Calculated properties

[DFT-PBEsol] ordered Ge1.5Si1.5N4 (R3), -1.5% uniaxial deformation along [0001]: hole mass (harmonic mean over directions) = 1.363 m_e, energy relative to the unstrained cell = 3.436 meV/atom, uniaxial stress, positive in tension = -6.428 GPa
[r2SCAN+rVV10] nickel platinum oxide (NiPt3O8) (P-3m1), biaxial ε_∥ = +2.25%, (0001) plane: hole mass (harmonic mean over directions) = 2.539 m_e, energy relative to the unstrained cell = 14.50 meV/atom, mean in-plane stress, positive in tension = 9.418 GPa